Calculated properties

Within HSE06@PBE, the Ga<sub>6</sub>P<sub>5</sub>As(100) surface (C2) (17.6 Å film) is found to have a calculated minimum vertical band gap of 1.698 eV. Within LDA, a neutral O vacancy (next to 1 Mo and 1 Re) in Re3MoO12 (Im-3m) (32-atom cell, from the pure elements) is found to have a formation energy E<sub>f</sub> of 4.2 eV. Within PBE, a nitrogen atom occupying a carbon lattice site (site 2 of 3) in 6H-SiC (P6<sub>3</sub>mc) (1 in 24) (remark: doubtful) is found to have a substitution energy E<sub>sub</sub> of -0.1 eV. the SrCaSbI(110) surface (P4/mmm) (9.9 Å film) was studied in WC, where its calculated band-gap energy equals 0.4 eV. the Pb<sub>4</sub>SSe<sub>2</sub>Te(100) surface (C2/m) (14.2 Å film) was studied in PBEsol, where its mean nearest-neighbor separation equals 2.846 angstrom, its slab thickness d between the centres of the outermost atoms equals 13.95 angstrom and its shortest interatomic distance equals 2.736 angstrom. Within PBEsol, Sr4Li4AlSn3 (P3m1) is found to have a density of states N(E) averaged over approximately E<sub>F</sub> ± 0.4 eV of 0.308 states/eV per atom and a ΔE<sub>mix</sub> vs. P63/mmc SrLiSn and P63/mmc SrLiAl of -6.803 meV atom⁻¹. Within r²SCAN, a two-dimensional structure of As<sub>2</sub>S<sub>3</sub> is found to have an IP of 6.3 eV. CdHgBr4 (C2/m) was studied in HSE06@PBE, where its calculated minimum vertical band gap equals 3.107 eV.